r2SCAN on HSE06 geometries predicts that the Cu_Zn–N_O center in wurtzite zinc oxide [#186] (charge +3, spin 1/2, about Cs symmetry, nucleus: O with 4 Zn at 1.89 to 1.99 Å, 4.05 Å from the atom with the most spin) (remark: may be spin-contaminated) has a ¹⁷O quadrupole coupling constant of -1.10 MHz and a Voronoi spin population of the atom of 0.002 electrons.

r2SCAN on HSE06 geometries predicts that the Sc_Hf–V_O center in ferroelectric orthorhombic hafnium oxide (charge +2, spin 1/2, on the O site with 3 Hf at a mean 2.10 Å, about C1 symmetry, nucleus: O with 3 Hf at 2.03 to 2.26 Å, 2.54 Å from the atom with the most spin) (remark: the electron may be partly the host's own; the sign means little, as η is near 1) has a ¹⁷O quadrupole coupling constant of 2.13 MHz.

r2SCAN on HSE06 geometries predicts that Al on Zr's site next to Al on Zr's site in monoclinic ZrO2 [P21/c] (charge -1, spin 1/2, about C1 symmetry, nucleus: O with 1 Al at 1.92 Å and 1 Zr at 2.22 Å, with the most spin) (remark: this charge is never the stable one) has a ¹⁷O quadrupole coupling constant of -11.7 MHz and a Voronoi spin population of the atom of 0.709 electrons.

r2SCAN on HSE06 geometries predicts that the Mg_Hf–V_O center in HZO [#7] (polar orthorhombic phase, Hf and Zr in alternate (001) planes, charge -1, spin 1/2, on the O site with 2 Hf and 1 Zr at a mean 2.11 Å, about C1 symmetry, nucleus: O with 2 Hf at 2.12 to 2.24 Å and 2 Zr at 2.15 to 2.23 Å, 2.23 Å from the atom with the most spin) has a ¹⁷O quadrupole coupling constant of -1.34 MHz and a Voronoi spin population of the atom of 0.011 electrons.

r2SCAN on HSE06 geometries predicts that a vanadium-on-Al substitution in sapphire (alumina) (charge +1, spin 1/2, about C1 symmetry, nucleus: O with 1 V at 1.80 Å and 3 Al at 1.91 to 2.07 Å, 1.8 Å from the atom with the most spin) has a ¹⁷O quadrupole coupling constant of 1.66 MHz and a Voronoi spin population of the atom of -0.030 electrons.

r2SCAN on HSE06 geometries gives the Al_Sn–Sb_Sn center in tetragonal rutile tin dioxide (charge +1, spin 1/2, about C1 symmetry, nucleus: O with 1 Al at 2.12 Å and 2 Sn at 2.22 Å, with the most spin) a ¹⁷O quadrupole coupling constant of -9.03 MHz and a Voronoi spin population of the atom of 0.707 electrons.

HSE predicts that Ge on Si's site next to interstitial Cu in α-quartz SiO2 [P3221] (charge 0, spin 1/2, about C1 symmetry, nucleus: O with 2 Si at 1.65 to 1.66 Å and 1 Cu at 1.98 Å, 1.98 Å from the atom with the most spin) (remark: this charge is never the stable one; the sign means little, as η is near 1) has a ¹⁷O quadrupole coupling constant of 4.79 MHz and an asymmetry parameter η of 0.95.

r2SCAN on HSE06 geometries gives a Sc_Y center in cubic yttrium oxide (charge +1, spin 1/2, on the Y site with 6 O at a mean 2.28 Å, about C1 symmetry, nucleus: O with 1 Sc at 2.18 Å and 3 Y at 2.27 to 2.38 Å, 2.85 Å from the atom with the most spin) a ¹⁷O quadrupole coupling constant of 1.52 MHz and a Voronoi spin population of the atom of 0.084 electrons.

HSE gives a Pt_Ti center in rutile titanium dioxide (charge +2, spin 1, about C1 symmetry, nucleus: O with 3 Ti at 1.92 to 1.99 Å, 2.77 Å from the atom with the most spin, mean of 2 alike) (remark: the sign means little, as η is near 1) a ¹⁷O quadrupole coupling constant of 1.45 MHz and an asymmetry parameter η of 0.95.

r2SCAN on HSE06 geometries gives W on In's site in InGaZnO4 [P2/m] (Ga and Zn ordered in rows, charge +1, spin 1, on the In site with 6 O at a mean 2.19 Å, about C2h symmetry, nucleus: O with 1 W at 2.02 Å, 1 Zn at 2.04 Å and 2 In at 2.19 to 2.25 Å, 2.02 Å from the atom with the most spin, mean of 4 alike) (remark: sensitive to the k-mesh) a ¹⁷O quadrupole coupling constant of 0.59 MHz and a Voronoi spin population of the atom of 0.048 electrons.

r2SCAN on HSE06 geometries predicts that a Cu_Mg center in cubic magnesium oxide [#225] (charge 0, spin 1/2, about D4h symmetry, nucleus: O with 1 Cu at 2.03 Å and 5 Mg at 2.11 to 2.17 Å, 2.03 Å from the atom with the most spin, mean of 2 alike) has a ¹⁷O quadrupole coupling constant of -3.09 MHz and a Voronoi spin population of the atom of 0.091 electrons.

r2SCAN on HSE06 geometries predicts that a Cr_Ge center in tetragonal germanium dioxide (charge 0, spin 1, about D2h symmetry, nucleus: O with 2 Ge at 1.89 Å and 1 Cr at 1.90 Å, 1.9 Å from the atom with the most spin, mean of 2 alike) has a ¹⁷O quadrupole coupling constant of 5.58 MHz and a Voronoi spin population of the atom of -0.030 electrons.